Computed values

With r²SCAN, we obtain for an O atom (bonded to 1 In, 1 Ga and 1 Zn at 1.86 to 2.19 Å) in a-In–Ga–Zn–O with cation ratio In:Ga:Zn = 1:1:2 (melt-quench model no. 4, without defects) (remark: such values missed their lab check; a learned potential made the glass; the sign means little, as η is near 1) a ¹⁷O quadrupolar coupling constant C_Q of -3.14 MHz and a η (EFG) of 0.91.

Calculations on the Ga-In complex formed by replacing two Ag atoms with one Ga and one In in cubic Ag (#225) (cell with 108 lattice sites, actual separation 5.04 Å, nominal site separation 5.03 Å, 2 mutual host neighbours) with r²SCAN (remark: this method missed its lab check on indium's pairs in Cu and Ag) yield a binding energy of the complex (positive if association is favoured) of 0.006 eV.